Computed values

sodium aluminum telluride (NaAlTe2) in I4/mcm, no. 140 was studied in r2SCAN+rVV10, where its lattice thermal conductivity κa at 300 K from r2SCAN BTE calculations equals 0.53 W/m-K, its BTE-calculated b-direction phonon thermal conductivity κph at 300 K in r2SCAN equals 0.53 W/m-K, its lattice thermal conductivity along [001] at 300 K obtained by solving the BTE with r2SCAN force constants equals 1.97 W/m-K, its MFP below which phonons contribute 50% of κ_lat at 300 K (r²SCAN, BTE) equals 4.8 nm, its isotopically pure average lattice thermal conductivity at 300 K (r2SCAN, BTE) equals 1.02 W/m-K and its r2SCAN BTE 4ph share of heat-carrying phonon scattering at T = 300 K equals 32.7 %.
lanthanum gold antimonide (La3Au3Sb4) in I-43d, no. 220 was studied in r²SCAN, where its lattice thermal conductivity κa at 300 K from r2SCAN BTE calculations equals 1.51 W/m-K, its BTE-calculated b-direction phonon thermal conductivity κph at 300 K in r2SCAN equals 1.51 W/m-K, its lattice thermal conductivity along [001] at 300 K obtained by solving the BTE with r2SCAN force constants equals 1.51 W/m-K, its MFP below which phonons contribute 50% of κ_lat at 300 K (r²SCAN, BTE) equals 49.6 nm, its isotopically pure average lattice thermal conductivity at 300 K (r2SCAN, BTE) equals 1.51 W/m-K and its r2SCAN BTE 4ph share of heat-carrying phonon scattering at T = 300 K equals 5.2 %.
barium phosphide (BaP8) in P-1, no. 2 was studied in r²SCAN, where its lattice thermal conductivity κa at 300 K from r2SCAN BTE calculations equals 3.01 W/m-K, its BTE-calculated b-direction phonon thermal conductivity κph at 300 K in r2SCAN equals 3.22 W/m-K, its lattice thermal conductivity along [001] at 300 K obtained by solving the BTE with r2SCAN force constants equals 3.72 W/m-K, its MFP below which phonons contribute 50% of κ_lat at 300 K (r²SCAN, BTE) equals 68.3 nm, its isotopically pure average lattice thermal conductivity at 300 K (r2SCAN, BTE) equals 3.43 W/m-K and its r2SCAN BTE 4ph share of heat-carrying phonon scattering at T = 300 K equals 5.7 %.
lithium phosphide (Li3P) in P63/mmc, no. 194 was studied in r2SCAN+rVV10, where its lattice thermal conductivity κa at 300 K from r2SCAN BTE calculations equals 3.77 W/m-K, its BTE-calculated b-direction phonon thermal conductivity κph at 300 K in r2SCAN equals 3.77 W/m-K, its lattice thermal conductivity along [001] at 300 K obtained by solving the BTE with r2SCAN force constants equals 3.51 W/m-K, its MFP below which phonons contribute 50% of κ_lat at 300 K (r²SCAN, BTE) equals 9.8 nm, its isotopically pure average lattice thermal conductivity at 300 K (r2SCAN, BTE) equals 3.72 W/m-K and its r2SCAN BTE 4ph share of heat-carrying phonon scattering at T = 300 K equals 10.5 %.
Mg4ZnO5 in C2/m was studied in r²SCAN, where its lattice thermal conductivity κa at 300 K from r2SCAN BTE calculations equals 15.57 W/m-K, its BTE-calculated b-direction phonon thermal conductivity κph at 300 K in r2SCAN equals 20.38 W/m-K, its lattice thermal conductivity along [001] at 300 K obtained by solving the BTE with r2SCAN force constants equals 13.90 W/m-K, its MFP below which phonons contribute 50% of κ_lat at 300 K (r²SCAN, BTE) equals 49.8 nm, its isotopically pure average lattice thermal conductivity at 300 K (r2SCAN, BTE) equals 16.55 W/m-K and its r2SCAN BTE 4ph share of heat-carrying phonon scattering at T = 300 K equals 9.6 %.
Zn5Te4S in Imm2 was studied in r2SCAN+rVV10, where its lattice thermal conductivity κa at 300 K from r2SCAN BTE calculations equals 10.12 W/m-K, its BTE-calculated b-direction phonon thermal conductivity κph at 300 K in r2SCAN equals 7.91 W/m-K, its lattice thermal conductivity along [001] at 300 K obtained by solving the BTE with r2SCAN force constants equals 9.05 W/m-K, its MFP below which phonons contribute 50% of κ_lat at 300 K (r²SCAN, BTE) equals 190.4 nm, its isotopically pure average lattice thermal conductivity at 300 K (r2SCAN, BTE) equals 9.30 W/m-K and its r2SCAN BTE 4ph share of heat-carrying phonon scattering at T = 300 K equals 15.4 %.
barium telluride (BaTe3) in P-421m, no. 113 was studied in r²SCAN, where its lattice thermal conductivity κa at 300 K from r2SCAN BTE calculations equals 0.59 W/m-K, its BTE-calculated b-direction phonon thermal conductivity κph at 300 K in r2SCAN equals 0.59 W/m-K, its lattice thermal conductivity along [001] at 300 K obtained by solving the BTE with r2SCAN force constants equals 0.69 W/m-K, its MFP below which phonons contribute 50% of κ_lat at 300 K (r²SCAN, BTE) equals 7.2 nm, its isotopically pure average lattice thermal conductivity at 300 K (r2SCAN, BTE) equals 0.63 W/m-K and its r2SCAN BTE 4ph share of heat-carrying phonon scattering at T = 300 K equals 10.0 %.
Within r²SCAN, Sr2MnSbO6 in I4/m, no. 87 (remark: without scattering by spins) is found to have a lattice thermal conductivity κa at 300 K from r2SCAN BTE calculations of 4.73 W/m-K, a BTE-calculated b-direction phonon thermal conductivity κph at 300 K in r2SCAN of 4.73 W/m-K, a lattice thermal conductivity along [001] at 300 K obtained by solving the BTE with r2SCAN force constants of 3.92 W/m-K, an isotopically pure average lattice thermal conductivity at 300 K (r2SCAN, BTE) of 4.47 W/m-K and a largest eigenvalue of κ_lat (r2SCAN, phonon BTE, T = 300 K) of 4.73 W/m-K.
Within r2SCAN+rVV10, beryllium tin phosphide (BeSnP2) in I-42d, no. 122 is found to have a lattice thermal conductivity κa at 300 K from r2SCAN BTE calculations of 36.59 W/m-K, a BTE-calculated b-direction phonon thermal conductivity κph at 300 K in r2SCAN of 36.59 W/m-K, a lattice thermal conductivity along [001] at 300 K obtained by solving the BTE with r2SCAN force constants of 32.68 W/m-K, a MFP below which phonons contribute 50% of κ_lat at 300 K (r²SCAN, BTE) of 415.6 nm, an isotopically pure average lattice thermal conductivity at 300 K (r2SCAN, BTE) of 41.66 W/m-K and a r2SCAN BTE 4ph share of heat-carrying phonon scattering at T = 300 K of 6.5 %.
rhombohedral BiAlO3 in R3c, no. 161 was studied in r²SCAN, where its lattice thermal conductivity κa at 300 K from r2SCAN BTE calculations equals 4.66 W/m-K, its BTE-calculated b-direction phonon thermal conductivity κph at 300 K in r2SCAN equals 4.66 W/m-K, its lattice thermal conductivity along [001] at 300 K obtained by solving the BTE with r2SCAN force constants equals 5.09 W/m-K, its MFP below which phonons contribute 50% of κ_lat at 300 K (r²SCAN, BTE) equals 43.6 nm, its isotopically pure average lattice thermal conductivity at 300 K (r2SCAN, BTE) equals 4.80 W/m-K and its r2SCAN BTE 4ph share of heat-carrying phonon scattering at T = 300 K equals 13.5 %.
Within r2SCAN+rVV10, ordered Mg0.25Hg0.25Zn0.5Te in I-42m, no. 121 is found to have a lattice thermal conductivity κa at 300 K from r2SCAN BTE calculations of 2.38 W/m-K, a BTE-calculated b-direction phonon thermal conductivity κph at 300 K in r2SCAN of 2.38 W/m-K, a lattice thermal conductivity along [001] at 300 K obtained by solving the BTE with r2SCAN force constants of 1.83 W/m-K, a MFP below which phonons contribute 50% of κ_lat at 300 K (r²SCAN, BTE) of 41.3 nm, an isotopically pure average lattice thermal conductivity at 300 K (r2SCAN, BTE) of 2.23 W/m-K and a r2SCAN BTE 4ph share of heat-carrying phonon scattering at T = 300 K of 26.0 %.
chalcopyrite LiAlTe2 was studied in r²SCAN, where its lattice thermal conductivity κa at 300 K from r2SCAN BTE calculations equals 6.39 W/m-K, its BTE-calculated b-direction phonon thermal conductivity κph at 300 K in r2SCAN equals 6.39 W/m-K, its lattice thermal conductivity along [001] at 300 K obtained by solving the BTE with r2SCAN force constants equals 8.60 W/m-K, its MFP below which phonons contribute 50% of κ_lat at 300 K (r²SCAN, BTE) equals 112.1 nm, its isotopically pure average lattice thermal conductivity at 300 K (r2SCAN, BTE) equals 7.44 W/m-K and its r2SCAN BTE 4ph share of heat-carrying phonon scattering at T = 300 K equals 14.4 %.
Within r2SCAN+rVV10, CdInPS in R3m, no. 160 is found to have a lattice thermal conductivity κa at 300 K from r2SCAN BTE calculations of 18.17 W/m-K, a BTE-calculated b-direction phonon thermal conductivity κph at 300 K in r2SCAN of 18.17 W/m-K, a lattice thermal conductivity along [001] at 300 K obtained by solving the BTE with r2SCAN force constants of 16.51 W/m-K, a MFP below which phonons contribute 50% of κ_lat at 300 K (r²SCAN, BTE) of 186.7 nm, an isotopically pure average lattice thermal conductivity at 300 K (r2SCAN, BTE) of 18.20 W/m-K and a r2SCAN BTE 4ph share of heat-carrying phonon scattering at T = 300 K of 25.2 %.
calcium gallium oxide (CaGa2O4) in P21/m, no. 11 was studied in r²SCAN, where its lattice thermal conductivity κa at 300 K from r2SCAN BTE calculations equals 12.07 W/m-K, its BTE-calculated b-direction phonon thermal conductivity κph at 300 K in r2SCAN equals 8.18 W/m-K, its lattice thermal conductivity along [001] at 300 K obtained by solving the BTE with r2SCAN force constants equals 7.39 W/m-K, its MFP below which phonons contribute 50% of κ_lat at 300 K (r²SCAN, BTE) equals 44.8 nm, its isotopically pure average lattice thermal conductivity at 300 K (r2SCAN, BTE) equals 9.20 W/m-K and its r2SCAN BTE 4ph share of heat-carrying phonon scattering at T = 300 K equals 4.5 %.
Within r2SCAN+rVV10, ordered Hg0.2Cd0.8Te in R3m, no. 160 is found to have a lattice thermal conductivity κa at 300 K from r2SCAN BTE calculations of 1.56 W/m-K, a BTE-calculated b-direction phonon thermal conductivity κph at 300 K in r2SCAN of 1.56 W/m-K, a lattice thermal conductivity along [001] at 300 K obtained by solving the BTE with r2SCAN force constants of 1.03 W/m-K, a MFP below which phonons contribute 50% of κ_lat at 300 K (r²SCAN, BTE) of 26.0 nm, an isotopically pure average lattice thermal conductivity at 300 K (r2SCAN, BTE) of 1.39 W/m-K and a r2SCAN BTE 4ph share of heat-carrying phonon scattering at T = 300 K of 37.0 %.
Sc2(CN2)3 in R-3c, no. 167 was studied in r²SCAN, where its lattice thermal conductivity κa at 300 K from r2SCAN BTE calculations equals 3.96 W/m-K, its BTE-calculated b-direction phonon thermal conductivity κph at 300 K in r2SCAN equals 3.96 W/m-K, its lattice thermal conductivity along [001] at 300 K obtained by solving the BTE with r2SCAN force constants equals 5.76 W/m-K, its MFP below which phonons contribute 50% of κ_lat at 300 K (r²SCAN, BTE) equals 13.2 nm, its isotopically pure average lattice thermal conductivity at 300 K (r2SCAN, BTE) equals 4.56 W/m-K and its r2SCAN BTE 4ph share of heat-carrying phonon scattering at T = 300 K equals 43.4 %.